DFT results

layered hexagonal ZnO doped with 8.33 cat% Cd, held flat, clamped to the wurtzite phase's (0001) plane at -2% biaxial strain, one quasi-random Zn44Cd4O48 cell
functional: DFT (LDA)
remark: not checked against measurements
relative energy (wurtzite film = 0): 347.5 meV per formula unit

(Zn, Zr) co-doped layered hexagonal AlN with 8.33% Zn and 8.33% Zr on the cation sites, layers held flat, clamped to the wurtzite phase's (0001) plane at -1% biaxial strain, one quasi-random Al40Zn4Zr4N48 cell
functional: r2SCAN+rVV10
remark: not checked against measurements
relative energy (wurtzite film = 0): 427.9 meV per formula unit

layered hexagonal GaN doped with 8.33 cat% In, held flat, clamped to the wurtzite phase's (0001) plane at +3% biaxial strain, one quasi-random Ga44In4N48 cell
functional: DFT-PBEsol
remark: not checked against measurements
relative energy (wurtzite film = 0): 407.5 meV per formula unit

(Zn, Si) co-doped layered hexagonal AlN with 16.7% Zn and 16.7% Si on the cation sites, layers held flat, clamped to the wurtzite phase's (0001) plane at +3% biaxial strain, one quasi-random Al32Zn8Si8N48 cell
functional: r2SCAN+rVV10
remark: not checked against measurements
relative energy (wurtzite film = 0): 320.6 meV per formula unit

(Mg, Zr) co-doped layered hexagonal GaN with 16.7% Mg and 16.7% Zr on the cation sites, layers held flat, clamped to the wurtzite phase's (0001) plane at 0% biaxial strain, one quasi-random Ga32Mg8Zr8N48 cell
functional: DFT-PBEsol
remark: not checked against measurements
relative energy (wurtzite film = 0): 314.1 meV per formula unit

layered hexagonal AlN doped with 8.33 cat% Y, held flat, clamped to the wurtzite phase's (0001) plane at -3% biaxial strain, one quasi-random Al44Y4N48 cell
functional: DFT-PBEsol
remark: not checked against measurements
relative energy (wurtzite film = 0): 599.0 meV per formula unit

(Mg, Ti) co-doped layered hexagonal AlN with 16.7% Mg and 16.7% Ti on the cation sites, layers held flat, clamped to the wurtzite phase's (0001) plane at +1% biaxial strain, one quasi-random Al32Mg8Ti8N48 cell
functional: DFT-r2SCAN
remark: not checked against measurements
relative energy (wurtzite film = 0): 194.8 meV per formula unit

layered hexagonal ZnO doped with 8.33 cat% Be, held flat, clamped to the wurtzite phase's (0001) plane at -3% biaxial strain, one quasi-random Zn44Be4O48 cell
functional: DFT (LDA)
remark: not checked against measurements
relative energy (wurtzite film = 0): 358.3 meV per formula unit

(Ca, Si) co-doped layered hexagonal AlN with 16.7% Ca and 16.7% Si on the cation sites, layers held flat, clamped to the wurtzite phase's (0001) plane at -1% biaxial strain, one quasi-random Al32Ca8Si8N48 cell
functional: HSE06 on r2SCAN+rVV10 geometries
remark: not checked against measurements
relative energy (wurtzite film = 0): 534.1 meV per formula unit

(Mg, Si) co-doped layered hexagonal AlN with 8.33% Mg and 8.33% Si on the cation sites, layers held flat, clamped to the wurtzite phase's (0001) plane at -1% biaxial strain, one quasi-random Al40Mg4Si4N48 cell
functional: DFT (LDA)
remark: not checked against measurements
relative energy (wurtzite film = 0): 468.1 meV per formula unit

(Zn, Zr) co-doped layered hexagonal GaN with 16.7% Zn and 16.7% Zr on the cation sites, layers held flat, clamped to the wurtzite phase's (0001) plane at +2% biaxial strain, one quasi-random Ga32Zn8Zr8N48 cell
functional: r2SCAN+rVV10
remark: not checked against measurements
relative energy (wurtzite film = 0): 277.8 meV per formula unit

layered hexagonal (held flat) GaN with Ca on 16.7% of the cation sites and Zr on 16.7% of the cation sites, clamped to the wurtzite phase's (0001) plane at +2% biaxial strain, one quasi-random Ga32Ca8Zr8N48 cell
functional: DFT-PBEsol
remark: not checked against measurements
relative energy (wurtzite film = 0): 224.4 meV per formula unit

layered hexagonal ZnO doped with 8.33 cat% Ca, held flat, clamped to the wurtzite phase's (0001) plane at 0% biaxial strain, one quasi-random Zn44Ca4O48 cell
functional: DFT-r2SCAN
remark: not checked against measurements
relative energy (wurtzite film = 0): 217.6 meV per formula unit

(Ca, Hf) co-doped layered hexagonal AlN with 16.7% Ca and 16.7% Hf on the cation sites, layers held flat, clamped to the wurtzite phase's (0001) plane at +2% biaxial strain, one quasi-random Al32Ca8Hf8N48 cell
functional: DFT-PBEsol
remark: not checked against measurements
relative energy (wurtzite film = 0): 161.6 meV per formula unit

layered hexagonal (held flat) Al$_{0.75}$Sc$_{0.25}$N with O on 6.25% of anion sites and compensating vacancies on 2.08% of cation sites, clamped to the wurtzite phase's (0001) plane at 0% biaxial strain, one quasi-random Al35Sc12N45O3 cell
functional: DFT-r2SCAN
remark: not checked against measurements
relative energy (wurtzite film = 0): 291.8 meV per formula unit

(Ca, Hf) co-doped layered hexagonal AlN with 8.33% Ca and 8.33% Hf on the cation sites, layers held flat, clamped to the wurtzite phase's (0001) plane at -1% biaxial strain, one quasi-random Al40Ca4Hf4N48 cell
functional: DFT-PBEsol
remark: not checked against measurements
relative energy (wurtzite film = 0): 393.2 meV per formula unit